Computed values

r2SCAN meta-GGA predicts that LaPdIrO6 [No. 163] has a ⟨μ_spin(Ir)⟩ including induced moments of 2 μB.
r2SCAN meta-GGA predicts that NbCoPd [No. 63] has a ⟨μ_spin(Co)⟩ including induced moments of 1.05 μB.